1. Al₅Ru₈Ta₃ (P4/mmm, tetragonal): r²SCAN atomic volume 14.2 Å3/atom
2. Ti₁₉C₁₆O₄ (P-3m1, trigonal): r²SCAN atomic volume 10.3 Å3/atom
3. Ir₃Fe (P6₃/mmc, hexagonal): r²SCAN ρ 19.10 g/cm^3, decomposition energy ΔE_d (compound minus competing phases) 37 meV atom⁻¹, cohesive energy of the solid 6.56 eV per atom, total DOS at the Fermi energy 0.82 per eV per atom; vs measured: Ir3Fe (chengdeite, Pm-3m): density = 19.3 g/cm³ (X-ray density)
4. TaGaCd₂N₄ (I-4, tetragonal): r²SCAN ρ 7.80 g/cm^3, cohesive energy of the solid 4.49 eV per atom
5. AlGa₂Au₃Cu₃ (P-62m, hexagonal): r²SCAN net magnetic moment μ 0.00 μB/atom
6. TaSrNaSiO₆ (F-43m, cubic): HSE calculated bandgap energy 4.88 eV
7. Sc18Sn4N17 (P4/mmm): r2SCAN+rVV10 calculated bandgap energy 0.00 eV
8. Mo31Rh5Al4 (P4/nmm): r²SCAN K_0 257 GPa
9. Zn₅Tl₂Te₆ (P-4m2, tetragonal): r2SCAN+rVV10 calculated bandgap energy 0.54 eV
10. Fe5Co2Ga (P4/mmm), (001) surface, slab: large: r²SCAN r²SCAN ΔE_ads(H) -0.44 eV, r²SCAN ΔE_ads(N) -1.53 eV, r2SCAN-calculated ΔΔE_ads(H − N) 1.09 eV
11. Al₂CaO₄ (Fd-3m, cubic): r²SCAN formation energy per atom -3.18 eV per atom; vs measured: Al2CaO4 (P21/c): formation enthalpy = -2326.3 kJ/mol (298.15 K)
12. Al₄Si₃O₁₂ (I222, orthorhombic): r2SCANh calculated direct gap E_g^dir 7.05 eV, ρ 3.74 g/cm^3, decomposition energy ΔE_d (compound minus competing phases) 82 meV atom⁻¹